* molecular O2 at an interstitial site in a-InGaZnO4 with a reduced density of 5.53 g/cm³, site beside a cavity, triplet O2 when q = 0, no metal–O bond at either end: DD-PBE0 (remark: a learned potential made the glass; not checked against measurements, and a related check on crystals missed; one site in one model; includes a lasting rearrangement of the glass) transition level ε(0/2-) measured down from the CBM 0.91 eV, transition level ε(1-/2-) measured down from the CBM 0.82 eV